Calculations on Cs2CaZn2SeS3 [Cm] with vdW-DF-C09 yield a formation energy referenced to the C2/m phases of Cs$_2$CaZn$_2$S$_4$ and Cs$_2$CaZn$_2$Se$_4$ of 4.277 meV atom⁻¹.